First-principles data

Q: What does r²SCANh give for Mg₂VO₃ (space group P-3m1)?
A: The computed bandgap is 3.08 eV.

Q: What does DFT-r2SCAN give for FeNiSi₄ (space group P4/mmm)?
A: The modulus of rigidity (G) is 71.9 GPa and the Young's modulus E is 191 GPa.

Task: estimate the DFT-r2SCAN result for YCoGe (space group Pnma).
Answer: density ρ 6.83 g/cm^3, E_compound − E_competing phases 26 meV atom⁻¹, atomization energy per atom 4.87 eV per atom and total density of states (TDOS) at E_F 0.46 per eV per atom

Q: What does r²SCAN+U+rVV10 give for Rb₇Mn₂I₁₁ (space group R3) (remark: the magnetic order is undecided)?
A: The net magnetization is 0.00 Bohr magnetons per atom.

Task: estimate the DFT-r2SCAN result for CrCoIrPdPtZn₃ (space group P-4m2).
Answer: formation energy per atom -0.32 eV per atom

Q: What does G₀W₀@r²SCAN, before the exciton give for SnNbO₃F (space group Cc)?
A: The computed QP gap E_g (G₀W₀, no e–h interaction) is 4.11 eV.

Task: estimate the r²SCAN+rVV10 result for NiHf₂GeTe₅ (space group P-3m1).
Answer: formation energy per atom -0.66 eV per atom

Q: What does DFT-r2SCAN give for Ta4Ru5 (space group P-1) (no spin)?
A: The volume per atom is 15.5 A^3/atom.

Q: What does DFT-r2SCAN give for the (111) surface of Mn2TiAl (space group Fm-3m)?
A: The surface energy γ is 2.16 J m⁻².

Task: estimate the DFT-r2SCAN result for Co₂In₂Si₃ (space group P-3m1).
Answer: volume per atom 16.1 A^3/atom

Q: What does r²SCAN+rVV10 give for SrAgAs (space group P6₃/mmc)?
A: The modulus of rigidity (G) is 37 GPa and the Young's modulus E is 92 GPa.

Q: What does r²SCAN+U give for SrNiHf₂O₆ (space group Pm)?
A: The volume per atom is 13.0 A^3/atom.

Task: estimate the DFT-r2SCAN result for Sr₃RhO₅ (space group C2/c).
Answer: formation energy per atom -2.38 eV per atom

Task: estimate the r²SCAN+rVV10 result for Co₅Al₂Te₃ (space group P-3m1).
Answer: computed bandgap 0.00 eV

Q: What does DFT-HSE06 give for AlPO₄ (aluminum phosphate) (space group P1)?
A: The computed lowest direct bandgap is 6.51 eV.

Task: estimate the DFT-r2SCAN result for ScPd₄Ga₃ (space group R3).
Answer: formation energy per atom -0.78 eV per atom

Task: estimate the DFT-HSE06 result for ScMoO4F (space group C2/c).
Answer: computed lowest direct bandgap 5.50 eV, density ρ 3.16 g/cm^3 and E_compound − E_competing phases 19 meV atom⁻¹

Task: estimate the DFT-r2SCAN result for AuGaSiO₅ (space group Aem2).
Answer: formation energy per atom -1.75 eV per atom

Task: estimate the DFT-r2SCAN result for HfTi₂N₄ (space group C2/c).
Answer: volume per atom 11.5 A^3/atom

Task: estimate the DFT-r2SCAN result for Ag₂SeO₃ (silver selenite) (space group P2₁/c).
Answer: clamped-ion permittivity ε_∞ computed with the r2SCAN functional 4.70

Q: What does r²SCAN+rVV10 give for ZnScInSe₄ (space group P2₁/m)?
A: The volume per atom is 25.8 A^3/atom.

Task: estimate the DFT-r2SCAN result for Zr₃Cu₅ (space group Cmcm) (NSP calculation).
Answer: computed bandgap 0.00 eV

Q: What does DFT-HSE06 give for Cs₈PtAu₆ (space group Fm-3m)?
A: The computed bandgap is 1.71 eV.

Task: estimate the r²SCAN+D4 result for the (201) surface of LiCdBi (space group Pnma).
Answer: work function Φ 3.73 eV